compound; space group; case; method; volume of the crystal at the calculated melting point, by ab initio dynamics [Å³ per atom]
CaCuBi; P63/mmc, No. 194; -; ab initio molecular dynamics (r2SCAN, at a learned potential's melting point); 26.55
Hf3Zn5; Cmcm, No. 63; -; ab initio molecular dynamics (r2SCAN, at a learned potential's melting point); 17.70
SrScPt; P4/nmm, No. 129; -; ab initio molecular dynamics (r2SCAN+rVV10, at a learned potential's melting point); 27.90
Sc2RhSn6; Cmmm; -; ab initio molecular dynamics (r2SCAN, at a learned potential's melting point); 23.79
BaPd2In; Pnma, No. 62; temperature: melting, phases: both; ab initio molecular dynamics (r2SCAN, at a learned potential's melting point); 25.30
Heusler MgNi2In; -; -; ab initio molecular dynamics (r2SCAN, at a learned potential's melting point); 15.11
LaRe2Si2; Imma; -; ab initio molecular dynamics (r2SCAN, at a learned potential's melting point); 19.40